First-principles data

When orthorhombic Al2 Pd2 Pt1 (No. 36) is calculated with r²SCAN, the unscreened plasma energy of free electrons is 4.71 eV, the least unscreened plasma energy over polarisations is 4.29 eV, the lowest plasmon is 18.40 eV, the plasmonic quality −ε1/ε2 at 633 nm is 0.30, the sunlight absorbed by an opaque piece is 39 % and the daylight through a 10 nm film is 29 %.

When the 119Sn Mössbauer parameters of monoclinic La4 Ni2 Sn5 (No. 12) is calculated with r²SCAN, the mean isomer shift against CaSnO3 or SnO2 is 1.91 mm/s.

When tetragonal Ca2 Pt4 Sc1 Si3 (No. 115) is calculated with r²SCAN, the states at Fermi level with spin-orbit coupling is 0.46 per eV per atom and the cohesive energy with spin-orbit coupling is 5.33 eV/atom.

We ran r²SCAN on tetragonal Al1 Ir3 Si4 Y2 (No. 115) and found that its elastic constant (C11) is 220 GPa, its elastic constant (C12) is 118 GPa, its elastic constant (C13) is 144 GPa, its elastic constant (C33) is 259 GPa, its elastic constant (C44) is 63.5 GPa and its elastic constant (C66) is 33.1 GPa.

When Mg3NiAu4 (P4/mmm) is calculated with r²SCAN, the mean Bader basin volume (Mg) is 5.6 Å³, the mean Bader basin volume (Ni) is 11.7 Å³ and the mean Bader basin volume (Au) is 25.9 Å³.

When monoclinic Al1 Ga2 La8 (No. 12) is calculated with r²SCAN, the interband ε2 (0.5 eV) is 80, the interband ε2 (0.75 eV) is 64, the interband ε2 (1 eV) is 50, the interband ε2 (1.25 eV) is 42, the interband ε2 (1.5 eV) is 34 and the interband ε2 (2 eV) is 26.

When monoclinic F18 P2 Pb1 Xe3 (No. 12) is calculated with r2SCAN+rVV10, the electron mass (at 2° from a) is 0.92 m_e, the electron mass (along b) is 1.8 m_e and the electron mass (at 2° from the normal to the ab plane) is 7.2 m_e.

When monoclinic Fe1 Mg2 O6 Sb1 (No. 11) is calculated with r2SCAN+U, the elastic constant (C46) is -5.4 GPa.

We ran r2SCAN+rVV10 on Fr2NbAtBr5 (I4mm) and found that its energy above hull is 11 meV/atom, its density is 5.66 g/cm³ and its formation energy with spin-orbit coupling is -1.426 eV/atom.

When tetragonal Si2 Y1 Zr2 (No. 127) is calculated with r²SCAN, the nearest neighbours (Si–Si) is 2.47 Å, the nearest neighbours (Zr–Si) is 2.85 Å and the nearest neighbours (Y–Si) is 2.93 Å.

When monoclinic Cr1 F4 Mg1 (No. 15) is calculated with HSE, the calculated least direct gap is 4.75 eV.

When Li3Cu4NiO8 (C2/m) is calculated with r2SCAN+U, the mean Bader charge (Li) is 0.91 e, the mean Bader charge (Cu) is 1.23 e, the mean Bader charge (Ni) is 1.44 e and the mean Bader charge (O) is -1.13 e.

When trigonal Ag1 Cl6 Tc1 Tl1 (No. 163) is calculated with r2SCAN+rVV10, the mean Bader charge (Tl) is 0.80 e, the mean Bader charge (Ag) is 0.65 e, the mean Bader charge (Tc) is 1.72 e and the mean Bader charge (Cl) is -0.53 e.

When CaInPuBr6 (P-31c) is calculated with r2SCAN+U, the field gradient Vzz (Ca) is 0.21 ×10²¹ V/m², the field gradient's asymmetry (Ca) is 0.43, the quadrupole coupling size (Ca) is 0.207 MHz, the highest NQR line (Ca) is 0.043 MHz, the field gradient Vzz (In) is 0.198 ×10²¹ V/m² and the field gradient's asymmetry (In) is 0.85.

When Sr2PdCu4Sb3 (P-4m2) is calculated with r²SCAN, the states at the Fermi level per eV per atom of its element (Sr 4d) is 0.16, the states at the Fermi level per eV per atom of its element (Pd 4d) is 0.19, the states at the Fermi level per eV per atom of its element (Cu 3d) is 0.11, the states at the Fermi level per eV per atom of its element (Sb 5s) is 0.015 and the states at the Fermi level per eV per atom of its element (Sb 5p) is 0.36.

We ran r²SCAN on triclinic EuNpO4(OH)·H2O (No. 2) and found that its calculated whole band gap of the insulating spin is 1.86 eV.